First-principles data

HSE06 hybrid DFT predicts that ordered Mg<sub>0.5</sub>Cd<sub>0.5</sub>O(001) (space group Pmmn, orthorhombic) (12.8 Å thin film) has an ionization energy of 5.5 eV.